- Sr4GaRuO8 (#65), at T = 600 K: r2SCAN meta-GGA κL along a 2.6 W/m·K, b-direction phonon thermal conductivity kph 2.2 W/m·K, lattice thermal conductivity along the c axis 2.6 W/m·K
- ZnFeP2O7 (#2), at T = 300 K: r²SCAN+U κL along a 2.0 W/m·K, b-direction phonon thermal conductivity kph 2.9 W/m·K, lattice thermal conductivity along the c axis 2.4 W/m·K
- ZrSeS2 (#11), at T = 600 K: r²SCAN+rVV10 lattice thermal conductivity 5.3 W/m·K, isotopically pure lattice thermal conductivity 5.3 W/m·K, κph with boundary scattering for 100 nm grains 3.5 W/m·K, lattice thermal diffusivity αL 2.9 mm²/s, isochoric heat capacity per unit volume 1.81 MJ/(m³ K), heat-capacity-weighted anharmonic linewidth (% of frequency) 2.6
- CoAsS (Pmn21), at 300 K: r2SCAN meta-GGA κL along a 44 W/m·K, b-direction phonon thermal conductivity kph 35 W/m·K, lattice thermal conductivity along the c axis 40 W/m·K
- Cu2InGaS4 (#82), at T = 300 K: r2SCAN meta-GGA κL along a 8.0 W/m·K, b-direction phonon thermal conductivity kph 8.0 W/m·K, lattice thermal conductivity along the c axis 7.4 W/m·K
- NiTiTeO6 (#163), at T = 300 K: r²SCAN+U κL along a 8.2 W/m·K, b-direction phonon thermal conductivity kph 8.2 W/m·K, lattice thermal conductivity along the c axis 6.7 W/m·K
- Cu2Mn3O8 (C2/m), at 300 K: r²SCAN+U lattice thermal conductivity 14 W/m·K, isotopically pure lattice thermal conductivity 15 W/m·K, κph with boundary scattering for 100 nm grains 8.1 W/m·K, lattice thermal diffusivity αL 4.9 mm²/s, isochoric heat capacity per unit volume 2.98 MJ/(m³ K), heat-capacity-weighted anharmonic linewidth (% of frequency) 1.1
- CaAl2O4 (P21/m), at 300 K: r2SCAN meta-GGA lattice thermal conductivity 17 W/m·K, isotopically pure lattice thermal conductivity 17 W/m·K, κph with boundary scattering for 100 nm grains 11 W/m·K, lattice thermal diffusivity αL 6.0 mm²/s, isochoric heat capacity per unit volume 2.76 MJ/(m³ K), heat-capacity-weighted anharmonic linewidth (% of frequency) 1.1
- Sc2O2Se (#194), at T = 300 K: r2SCAN meta-GGA lattice thermal conductivity 13 W/m·K, isotopically pure lattice thermal conductivity 14 W/m·K, κph with boundary scattering for 100 nm grains 9.1 W/m·K, lattice thermal diffusivity αL 5.5 mm²/s, isochoric heat capacity per unit volume 2.39 MJ/(m³ K), heat-capacity-weighted anharmonic linewidth (% of frequency) 1.3
- CaSn2N2 (#166), at T = 600 K: r²SCAN+rVV10 lattice thermal conductivity 5.1 W/m·K, isotopically pure lattice thermal conductivity 5.2 W/m·K, κph with boundary scattering for 100 nm grains 3.9 W/m·K, lattice thermal diffusivity αL 2.3 mm²/s, isochoric heat capacity per unit volume 2.17 MJ/(m³ K), heat-capacity-weighted anharmonic linewidth (% of frequency) 4.3
- ScZr3Sb2 (#107), at T = 600 K: r2SCAN meta-GGA (remark: metallic, and in good metals electrons carry most of the heat; the lattice part leaves out scattering by electrons, so may be too high) κL along a 6.3 W/m·K, b-direction phonon thermal conductivity kph 6.3 W/m·K, lattice thermal conductivity along the c axis 2.6 W/m·K
- Mn3Ga2O8 (C2/m), at 600 K: r²SCAN+U lattice thermal conductivity 5.5 W/m·K, isotopically pure lattice thermal conductivity 5.5 W/m·K, κph with boundary scattering for 100 nm grains 4.2 W/m·K, lattice thermal diffusivity αL 1.6 mm²/s, isochoric heat capacity per unit volume 3.49 MJ/(m³ K), heat-capacity-weighted anharmonic linewidth (% of frequency) 3.6
- CuInSnSe4 (#82), at T = 600 K: r²SCAN+rVV10 κL along a 1.6 W/m·K, b-direction phonon thermal conductivity kph 1.6 W/m·K, lattice thermal conductivity along the c axis 2.2 W/m·K
- BaSrMn2O5 (P4/mmm), at 600 K: r²SCAN+U lattice thermal conductivity 4.1 W/m·K, isotopically pure lattice thermal conductivity 4.1 W/m·K, κph with boundary scattering for 100 nm grains 3.1 W/m·K, lattice thermal diffusivity αL 1.4 mm²/s, isochoric heat capacity per unit volume 2.99 MJ/(m³ K), heat-capacity-weighted anharmonic linewidth (% of frequency) 4.4
- HoAsO4 (I41/amd), at 300 K: r2SCAN meta-GGA κL along a 10 W/m·K, b-direction phonon thermal conductivity kph 10 W/m·K, lattice thermal conductivity along the c axis 13 W/m·K
- Ba4In2Te2S5 (#127), at T = 300 K: r²SCAN+rVV10 lattice thermal conductivity 1.4 W/m·K, isotopically pure lattice thermal conductivity 1.4 W/m·K, κph with boundary scattering for 100 nm grains 1.0 W/m·K, lattice thermal diffusivity αL 1.1 mm²/s, isochoric heat capacity per unit volume 1.33 MJ/(m³ K), heat-capacity-weighted anharmonic linewidth (% of frequency) 2.2
- Ca6N2Se3 (R-3c), at 300 K: r2SCAN meta-GGA κL along a 2.2 W/m·K, b-direction phonon thermal conductivity kph 2.2 W/m·K, lattice thermal conductivity along the c axis 3.6 W/m·K
- Ba4HfS6 (#167), at T = 300 K: r²SCAN+rVV10 κL along a 1.6 W/m·K, b-direction phonon thermal conductivity kph 1.6 W/m·K, lattice thermal conductivity along the c axis 2.1 W/m·K
- Pa2N3Cl (#12), at T = 600 K: r²SCAN+rVV10 κL along a 0.77 W/m·K, b-direction phonon thermal conductivity kph 4.7 W/m·K, lattice thermal conductivity along the c axis 3.8 W/m·K
- FeVF6 (#148), at T = 600 K: r²SCAN+U κL along a 3.4 W/m·K, b-direction phonon thermal conductivity kph 3.4 W/m·K, lattice thermal conductivity along the c axis 4.7 W/m·K
- CaAl2SiO6 (#9), at T = 600 K: r2SCAN meta-GGA lattice thermal conductivity 4.5 W/m·K, isotopically pure lattice thermal conductivity 4.5 W/m·K, κph with boundary scattering for 100 nm grains 3.8 W/m·K, lattice thermal diffusivity αL 1.3 mm²/s, isochoric heat capacity per unit volume 3.46 MJ/(m³ K), heat-capacity-weighted anharmonic linewidth (% of frequency) 2.8
- Mg2NiTa2O8 (#15), at T = 600 K: r²SCAN+U lattice thermal conductivity 3.0 W/m·K, isotopically pure lattice thermal conductivity 3.0 W/m·K, κph with boundary scattering for 100 nm grains 2.5 W/m·K, lattice thermal diffusivity αL 0.87 mm²/s, isochoric heat capacity per unit volume 3.47 MJ/(m³ K), heat-capacity-weighted anharmonic linewidth (% of frequency) 3.7
- cerium oxychloride (CeOCl) (#129), at T = 300 K: r²SCAN+U lattice thermal conductivity 5.2 W/m·K, isotopically pure lattice thermal conductivity 5.2 W/m·K, κph with boundary scattering for 100 nm grains 4.0 W/m·K, lattice thermal diffusivity αL 2.7 mm²/s, isochoric heat capacity per unit volume 1.93 MJ/(m³ K), heat-capacity-weighted anharmonic linewidth (% of frequency) 1.9
- clinopyroxene ZnSiO3 (C2/c), at 600 K: r2SCAN meta-GGA lattice thermal conductivity 2.2 W/m·K, isotopically pure lattice thermal conductivity 2.2 W/m·K, κph with boundary scattering for 100 nm grains 2.1 W/m·K, lattice thermal diffusivity αL 0.68 mm²/s, isochoric heat capacity per unit volume 3.28 MJ/(m³ K), heat-capacity-weighted anharmonic linewidth (% of frequency) 6.3